Calculated properties

ZnO(10-10) (wurtzite, clean surface), surface Zn atom (bonded to 3 O, and to O of the adsorbate; level with the adsorbate-free surface's top heavy atom; Zn-O 1.93 to 2.07 Å, Zn-adsorbate O 1.94 Å) beside reacted HCOOH (split into CHO2 (on Zn) and H (on O)), 0.75 nm⁻² coverage by HSE06 ΔSCF on r2SCAN+rVV10 geometries (remark: its calibration, in a metal, may not carry over; other products may be lower) => BE(Zn 2p3/2) relative to E_vac of the surface prior to adsorption (single-line experimental calibration) 1026.84 eV